Simulation summary

Task: estimate the r²SCAN+rVV10 result for a neutral O atom on N's site in GaN(10-10) clean surface (cell cross-section 1.32 nm² parallel to the surface) (remark: the dopant has lost some of that site's bonds; the reference has a trapped carrier, so it depends on that one's depth).
Answer: mean O–host bond length with O two atomic layers below the topmost layer 1.95 Å

Task: estimate the r²SCAN+rVV10 result for a neutral O atom on N's site in InN(10-10) clean surface (cell cross-section 1.61 nm² parallel to the surface).
Answer: average bond length between O in the outermost atomic layer and its host neighbors 2.11 Å, mean O–host bond length d_avg at a site in the second atomic layer 2.21 Å, mean O–host bond length with O two atomic layers below the topmost layer 2.24 Å, mean length of the O atom's bonds to the host (in the fourth atomic layer) 2.22 Å and d_avg of the O–host bonds with O in atomic layer 6 2.23 Å